First-principles data

Crystal; Space group; Theory; abs. cross section per particle volume (small sphere in water, 400–700 nm) [μm²/μm³]; abs. cross section per particle volume (small sphere in water, 700–1350 nm) [μm²/μm³]
Al2Pd2Ir; Cmmm, #65; r2SCAN; 19; 7.0
Ni2NbTe2Se; P21/m, #11; r²SCAN+rVV10; 12; 4.0